Calculated properties

Compound & Space group & System & Method & Volume per atom [Å³ per atom] \\
\hline
ClCsHORb & P1, no. 1 & (001)-plane biaxial strain: -0.75% & DFT (PBEsol) & 26 \\
CuTa$_3$W$_2$ & P4/mmm, no. 123 & - & DFT (PBEsol) & 16 \\